First-principles data

Within PBEsol, InAs (space group F-43m, no. 216) (fully relaxed (111)[-1-12] shear deformation) (remark: not checked against measurements) is found to have a shear strain (engineering) at peak stress of 30 %. NiSi2 (space group Fm-3m) (fluorite-type structure, in shear on (111) along [11-2], other stresses relaxed) was studied in RPBE (remark: not checked against measurements), where its shear strain (engineering) at peak stress equals 24.5 %. Within PBEsol, GaSb (space group F-43m, no. 216) (fully relaxed (110)[1-10] shear deformation) (remark: not checked against measurements) is found to have a shear strain (engineering) at peak stress of 24.5 %. Within RPBE, TiAl (space group P4/mmm, no. 123) (L1_0, shear on (001) along [110] with the remaining stress components relaxed to zero) (remark: not checked against measurements; in r2SCAN an instability sets in before the peak) is found to have a shear strain (engineering) at peak stress of 24.5 %. FeAl (space group Pm-3m) (in shear on (112) along [-1-11], other stresses relaxed) was studied in RPBE (remark: not checked against measurements; in r2SCAN an instability sets in before the peak), where its shear strain (engineering) at peak stress equals 21 %. Ag (space group Fm-3m, no. 225) (fully relaxed (111)[-1-12] shear deformation) was studied in r2SCAN (remark: not checked against measurements; in r2SCAN an instability sets in before the peak), where its shear strain (engineering) at peak stress equals 24.5 %.